Computed values

Ag<sub>2</sub>InBSe<sub>4</sub> (space group I-4), bismuth dopant on a selenium site, 1 in 16
functional: HSE06 hybrid DFT
calculated widest gap near the Fermi level: 0.767 eV
calculated gap between filled and empty levels: 0.767 eV
net spin moment of the cell: 1 μB

Mg2SiO4 (space group P-3m1)
functional: HSE06+SOC
calculated widest gap near the Fermi level: 6.713 eV
calculated gap between filled and empty levels: 6.713 eV
expt.: Mg2SiO4 (forsterite, Pnma): band gap 8.7 eV (300 K, normal-incidence specular reflectance)

InGa7P2As6 (space group Cm), Sb substituting for As (site 3 of 6), 1 in 12
functional: HSE06 hybrid DFT
calculated widest gap near the Fermi level: 1.054 eV
calculated gap between filled and empty levels: 1.054 eV

Hf<sub>2</sub>ZrS<sub>4</sub>Se<sub>2</sub> (space group P1), scandium dopant on a zirconium site, 1 in 4
functional: HSE06+D3(BJ)
calculated widest gap near the Fermi level: 1.195 eV
calculated gap between filled and empty levels: 0.000 eV

Hg<sub>2</sub>Zn<sub>3</sub>Se<sub>2</sub>Te<sub>3</sub> (space group Cm), neutral oxygen interstitial, 30-atom cell
functional: HISS+SOC
calculated widest gap near the Fermi level: 0.915 eV
calculated gap between filled and empty levels: 0.915 eV

PbCd<sub>2</sub>Te<sub>3</sub> (space group Pmn2<sub>1</sub>), indium dopant on a lead site, 1 in 4
functional: LAK
remark: doubtful
calculated widest gap near the Fermi level: 0.491 eV

LN-type zinc metatitanate, cadmium dopant on a titanium site, 1 in 8
functional: DD-r2SCANH
calculated widest gap near the Fermi level: 3.098 eV
calculated gap between filled and empty levels: 1.651 eV
net spin moment of the cell: 2 μB
largest spin moment on one atom: 0.493 μB
expt.: undoped ZnTiO3 (R-3): band gap 3.1 eV

germanium monoxide, two-dimensional (2D) nanosheet
functional: OFR2
calculated widest gap near the Fermi level: 2.884 eV
calculated gap between filled and empty levels: 2.884 eV